Calculated properties

r²SCAN+rVV10 predicts that a surface Mo atom (bonded to 2 O and 10 Mo, and to O of the adsorbate; 1.1 Å below the adsorbate-free surface's top heavy atom) beside the adsorbed product of the step H2O → OH* + H* (H2O dissociates at a bond to H) on p(2×1)-O/Mo(110) (0.5 ML, threefold hollow) (adsorbed at a surface density of 0.89 × 10¹⁴ per cm²) (remark: the product may have lower forms) has a shortest bond length Mo-O of 2.04 Å, a longest bond length Mo-O of 2.07 Å, a shortest bond length Mo-Mo of 2.68 Å, a longest bond length Mo-Mo of 3.17 Å and a bond length Mo-O (to the adsorbate) of 2.25 Å.